formula, symmetry, case, functional, remark, result
AlLaTe₂, "Pm, monoclinic", -2.4% uniaxial strain along [001], evGW@r²SCAN, -, calculated band gap 0.87 eV
Ge₂HfO₈Si, "P2/m, monoclinic", -, DFT (PBEsol), -, "speed of sound (shear waves, polycrystal) 4.446 km s⁻¹; Debye temperature from elastic constants 688.8 K"
BaPbF6, R-3, -, DFT (PBEsol), -, "c33 103.2 GPa; c44 14.41 GPa; isotropic Poisson ratio (VRH) 0.262; polycrystalline longitudinal sound velocity 3.197 km s⁻¹; speed of sound (shear waves, polycrystal) 1.815 km s⁻¹; Debye temperature from elastic constants 243.5 K"
AlCo₂Si, "Fm3̄m, cubic", -0.8% biaxial strain in the (110) plane, TPSS, -, mean density of states in a window of roughly ±0.2 eV centred on EF 0.282 states/eV per atom; mean Fermi velocity ⟨vF⟩ 6.199 10⁵ m/s; spin polarization near the Fermi level 63.10 %; maximum site-projected spin moment 0.618 μB
C₂GaInMn₆, "Fm3̄m, cubic", -1% uniaxial strain along [001], PBEsol+DMFT, -, largest long-lived d-shell local moment in the paramagnetic state 2.613 μB; largest instantaneous d-shell magnetic moment 3.046 μB
F₆HfMn, "R3̄, rhombohedral", -, r²SCAN+rVV10, doubtful: it relaxed to a cell whose proportions differ from the given one's by over 8%, CBM effective mass 0.56 m_e
Cu₈Ge, "I4/mmm, tetragonal", -, r²SCAN-L, -, mean density of states in a window of roughly ±0.4 eV centred on EF 0.295 states/eV per atom
IrPTe, "P2₁3, cubic", -, DFT (PBEsol), -, one-third of the trace of the high-frequency dielectric tensor 18.17; polarization-averaged long-wavelength refractive index 4.263; signed birefringence (nε − nω) 0.000